Computed values

MoS6V2 (#12) by PBEsol+DMFT -> largest persistent d-electron local moment in the paramagnet 0.189 Bohr magnetons, maximum equal-time d-shell moment 1.779 Bohr magnetons, quasiparticle mass renormalisation 1.192